DFT results

amorphous HfO2 with 6.7 OH per 100 Å² of surface, methoxo(methyl)bis(methylcyclopentadienyl)hafnium adsorbed on a full inhibitor layer of bis(dimethylamino)dimethylsilane (bound by SiMe2(NMe2)2 + H* → SiC4H12N* + C2H7N; 1.7 per nm²), less one molecule per cell,, cell footprint 1.19 nm², gas pressure set to 10 Pa by transition-state theory on rev-vdW-DF2//r²SCAN+rVV10 (remark: not checked against measurements; one patch of a glass that a learned potential made; with estimated vibrations) → base-10 logarithm of the equilibrium fractional coverage of the intact adsorbate at 250 °C, without reactions -4.0
Ru(0001) with one hcp-bound O atom per four top-layer Ru atoms (2×2 periodicity), N atom (in C6H18N3Sn; bonded to 2 C and Sn; N-C 1.41 to 1.45 Å, N-Sn 2.12 Å) of reacted Sn(NMe2)4 (split into C6H18N3Sn (on Ru) and C2H6N (on Ru)), coverage 0.99 × 10¹⁴ cm⁻² by PBEsol ΔSCF on r²SCAN+rVV10 geometries (remark: its lab check passed, but had no case like this; other products may be lower) → N 1s core-level binding energy relative to EF (calibrated against one experimental peak) 397.77 eV
surface-bound MoO(NH3)Cl3 on (001)-oriented, Mo/N-terminated beta-phase Mo2N by rev-vdW-DF2 (remark: this method missed its lab check) → reaction energy of formation from solid molybdenum and the gases HCl, NH3, H2O and H2 -7.26 eV
Re(0001) with its terrace covered by 1.0 F per nm², etch step *ReF3 + *F → ReF4(g) (the Re is an adatom, and takes F from the terrace), surface unit cell of 1.05 nm² by RPBE//r²SCAN+rVV10 (remark: not checked against measurements) → reaction energy with the products still adsorbed 0.39 eV, ΔE_reaction (product adsorbed, most stable form found) 0.18 eV